{"compound": "germanium(II) sulfide (GeS)", "system": "Al(Ge) in a sheet, 1 of 16 replaced", "method": "DFT (r2SCAN)", "lattice parameter a [Å]": 3.466, "thickness d from the bottommost to the topmost atom [Å]": 2.387, "average nearest-neighbor distance at the 3-coordinate dopant site [Å]": 2.275, "relative change in area per atom [%]": 0.537}
{"compound": "magnesium molybdenum nitride MgMoN2", "space_group": "P63/mmc", "system": "Ge(Mo), doped with 5.56% germanium", "method": "DFT (r2SCAN)", "lattice parameter a [Å]": 2.916, "c-axis lattice parameter [Å]": 10.50, "average nearest-neighbor distance at the 6-coordinate dopant site [Å]": 2.100, "volume change per atom [%]": 0.205}
{"compound": "InAl3As3Sb", "space_group": "Pm", "system": "Sn(Al) (next to 4 As), 1 of 12 replaced", "method": "DFT (r2SCAN)", "lattice parameter a [Å]": 5.935, "lattice constant b [Å]": 4.214, "c-axis lattice parameter [Å]": 8.403, "average nearest-neighbor distance at the 4-coordinate dopant site [Å]": 2.726, "volume change per atom [%]": 2.310}
{"compound": "scandium gallium aluminum nitride Sc2GaAl3N6", "space_group": "P3m1", "method": "DFT (r2SCAN)", "lattice parameter a [Å]": 3.000, "c-axis lattice parameter [Å]": 14.60}
{"compound": "potassium palladium sulfide K2PdS2", "space_group": "Immm", "system": "Cu(Pd), 1 of 7 replaced", "method": "DFT (r2SCAN)", "lattice parameter a [Å]": 3.604, "lattice constant b [Å]": 7.153, "c-axis lattice parameter [Å]": 9.356, "average nearest-neighbor distance at the 4-coordinate dopant site [Å]": 2.344, "volume change per atom [%]": -0.229}
{"compound": "vanadium hafnium niobium carbide VHfNbC3", "space_group": "P3m1", "method": "DFT (r2SCAN)", "lattice parameter a [Å]": 3.147, "c-axis lattice parameter [Å]": 7.600}
{"compound": "La4Zn3Bi8", "space_group": "Fmm2", "method": "DFT (PBEsol)", "lattice parameter a [Å]": 9.190, "lattice constant b [Å]": 9.190, "c-axis lattice parameter [Å]": 20.05}
{"compound": "Fe-Co-Pd compound Fe2CoPd", "space_group": "P4/mmm", "system": "Pt(Pd) (site 1 of 2), doped with 8.33% platinum", "method": "DFT (PBEsol)", "lattice parameter a [Å]": 2.714, "c-axis lattice parameter [Å]": 19.75, "average nearest-neighbor distance at the 12-coordinate dopant site [Å]": 2.667, "volume change per atom [%]": 0.004}